Simulation summary

We ran r²SCAN+rVV10 and r²SCAN on Zn₅Te₄S (Imm2) and found that its centre of the most intense infrared absorption band is 180 cm^-1, its integrated molar absorption coefficient of the strongest IR band is 311 km/mol, its infrared intensity sum is 1850 km/mol and its wavenumber of the highest-lying longitudinal polar phonon is 313 cm^-1.
When NaP4N7 (C2/c) (at 600 K) is calculated with DFT-r2SCAN, the median phonon group velocity (heat-carrying modes, κ_max direction) is 4.1 km s⁻¹ and the median lifetime of the phonons responsible for heat conduction along the easiest heat-flow direction is 4.9 ps.
We ran HSE06 + SOC on electron carriers in BaAu₂SiS₄ (I222) and found that its (S²σ/τ)_max at T = 300 K is 2.7 ×10¹⁰ W/(m K² s), its (S²σ/τ)_max at T = 600 K is 9.4 ×10¹⁰ W/(m K² s) and its (S²σ/τ)_max at T = 900 K is 18 ×10¹⁰ W/(m K² s).
When electron carriers in tetragonal SrC₂ (I4/mmm) is calculated with HSE06 + SOC, the S at carrier concentration 1e+18 cm⁻³ and T = 300 K is -474 uV/K, the S at carrier concentration 1e+19 cm⁻³ and T = 300 K is -279 uV/K, the S at carrier concentration 1e+20 cm⁻³ and T = 300 K is -109 uV/K and the S at carrier concentration 1e+21 cm⁻³ and T = 300 K is -26 uV/K.
When mullite-type Bi₂Ga₄O₉ is calculated with DFT-r2SCAN (remark: has imaginary modes), the frequency of the most unstable phonon mode is -39 cm^-1, the highest phonon frequency ω_max is 877 cm^-1 and the maximum longitudinal phonon frequency at the Gamma point is 877 cm^-1.
We ran r²SCAN + SOC on Mg₂Pt₃O₈ (C2/m) and found that its intrinsic conductivity normalised by the scattering time τ along the axis of highest σ at 900 K is 0.00034 ×10¹⁸ per Ω m s, its σ2/τ (undoped, 900 K) is 0.00020 ×10¹⁸ per Ω m s and its lowest principal conductivity over scattering time at 900 K without doping is 0.00019 ×10¹⁸ per Ω m s.
We ran DFT-r2SCAN on perovskite CuSeO₃ (Pnma) (at 600 K) and found that its frequency at which the normalised accumulated lattice thermal conductivity for 100 nm crystallites reaches 50% is 66 cm^-1 and its frequency at which the normalised accumulated lattice thermal conductivity for 100 nm crystallites reaches 90% is 210 cm^-1.
When orthorhombic perovskite CaIrO₃ (at 300 K) is calculated with DFT-r2SCAN, the median MFP of heat-carrying phonons is 33 nm, the median group velocity of heat-carrying phonons is 2.9 km s⁻¹ and the median relaxation time of heat-carrying phonons is 10 ps.
We ran HSE06 + SOC on hole-type charge carriers in Sc₄GeTe₄ (C2/m) and found that its S at carrier concentration 1e+18 cm⁻³ and T = 600 K is -31 uV/K, its S at carrier concentration 1e+19 cm⁻³ and T = 600 K is -30 uV/K, its S at carrier concentration 1e+20 cm⁻³ and T = 600 K is -13 uV/K and its S at carrier concentration 1e+21 cm⁻³ and T = 600 K is 25 uV/K.
We ran DFT-r2SCAN on NiIr₂ (Immm) and found that its unscreened plasma energy ħω_pl is 6.3 eV, its ⟨v_F²⟩^(1/2) is 0.45 ×10⁶ m/s, its density of states at the Fermi level for both spins is 0.99 per eV per atom, its electron–phonon coupling constant λ is 0.37, its transport EPC parameter is 0.39 and its median phonon energy weighted by α_tr²F(ω)/ω is 19 meV.
When Ni₂TaAl (Fm3̄m) is calculated with DFT-r2SCAN, the average linear thermal expansion coefficient at 300 K is 10.0 ×10⁻⁶ K⁻¹, the mean αL (300–1000 K) is 10.5 ×10⁻⁶ K⁻¹, the direction-averaged linear thermal expansivity at 300 K from a full quasi-harmonic calculation is 10.6 ×10⁻⁶ K⁻¹, the electronic thermal expansion coefficient αel is 0.1 ×10⁻⁶ K⁻¹, the Gruneisen constant at 300 K is 2.07 and the isochoric temperature derivative of pressure at 300 K is 6.2 MPa/K.
When electron carriers in Ag₂CdSiTe₃S (Cm) is calculated with HSE06 + SOC, the maximum PF/τ at 300 K with a Seebeck coefficient of at least 100 μV/K in magnitude is 1.5 ×10¹⁰ W/(m K² s), the maximum PF/τ at 600 K with a Seebeck coefficient of at least 100 μV/K in magnitude is 7.6 ×10¹⁰ W/(m K² s) and the maximum PF/τ at 900 K with a Seebeck coefficient of at least 100 μV/K in magnitude is 24 ×10¹⁰ W/(m K² s).
We ran r²SCAN+rVV10 on K₂CaMgSb₂ (P4̄m2) (at 300 K) and found that its κph ∥ a is 2.5 W/mK, its κL along b is 2.5 W/mK and its κ_lat (c axis) is 1.2 W/mK.
When 3R-ZrCl₂ (at 300 K) is calculated with r²SCAN+rVV10, the phononic part of the thermal conductivity is 25 W/mK, the isotopically pure κph is 28 W/mK, the lattice thermal conductivity at a crystallite size of 100 nm is 14 W/mK, the lattice thermal diffusivity is 14 mm²/s, the CV per unit volume is 1.76 MJ/(m³ K) and the anharmonic linewidth/frequency (heat-capacity-weighted, %) is 0.37.
We ran HSE06 + SOC on Al₅Sb₃Te₃ (Pmm2) and found that its intrinsic electrical conductivity divided by the relaxation time at 900 K is 0.0012 ×10¹⁸ per Ω m s.
We ran HSE06 + SOC on MoN2 (P63/mmc) and found that its undoped thermopower S at 900 K with relaxation time inversely proportional to the DOS is 729 uV/K.